First-principles data

compound & space group & functional & result & expt. \\
\hline
strontium cobalt iridium oxide Sr₂CoIrO₆ & P-1, no. 2 & HSE06 & calculated least direct gap 1.43 eV & - \\
calcium iridium fluoride CaIrF₆ & C2/m, no. 12 & HSE06 & calculated least direct gap 2.19 eV & - \\
lead uranium chloride Pb₂UCl₈ & C2/m, no. 12 & HSE06 & calculated least direct gap 3.21 eV & - \\
C₁₆H₁₅N₃O & P-1, no. 2 & HSE06 & calculated least direct gap 3.51 eV; calculated band gap with spin-orbit coupling 3.50 eV & - \\
ordered GeI₀.₅Br₁.₅ & C2/m, no. 12 & HSE06 & calculated least direct gap 2.78 eV; calculated band gap with spin-orbit coupling 2.63 eV; calculated least direct gap with spin-orbit coupling 2.66 eV & - \\
strontium calcium palladium oxide Sr₇CaPd₂O₁₂ & R32, no. 155 & HSE06 & calculated least direct gap 3.44 eV; calculated band gap with spin-orbit coupling 3.44 eV & - \\
B2 AuCs & - & HSE06 & calculated least direct gap 1.82 eV; calculated band gap with spin-orbit coupling 1.14 eV; calculated least direct gap with spin-orbit coupling 1.46 eV & optical gap = 2.6 eV (CsCl type, 298 K) \\
rubidium sodium neptunium oxide RbNaNpO₄ & I4mm, no. 107 & HSE06 & calculated least direct gap 3.64 eV & - \\
sodium lithium titanium oxide Na₅Li₄Ti₅O₁₄ & P1, no. 1 & r2SCAN+U & calculated least direct gap 1.01 eV & - \\
TaSbF₁₀ & P-1, no. 2 & HSE06 & calculated least direct gap 7.43 eV; calculated band gap with spin-orbit coupling 7.43 eV; calculated least direct gap with spin-orbit coupling 7.43 eV & - \\
ZnIrCl6 & C2 & HSE06 & calculated least direct gap 0.83 eV & - \\
C₈H₁₀CdCl₂N₄ & Pc, no. 7 & HSE06 & calculated least direct gap 4.93 eV; calculated band gap with spin-orbit coupling 4.93 eV & - \\